Computed values

Zr4AgZn in P4/mmm, neutral zinc-on-silver antisite (Zn_{Ag}), calculated in a cell of 24 atoms | r²SCAN | average DOS within approximately ±0.4 eV of the Fermi level 0.773 states/eV per atom